Simulation summary

InSbSSe2 [P3m1], +3% shear strain between [11-20] and [1-100] by LDA (remark: without LO-TO splitting) => top zone-centre optical mode 227 cm^-1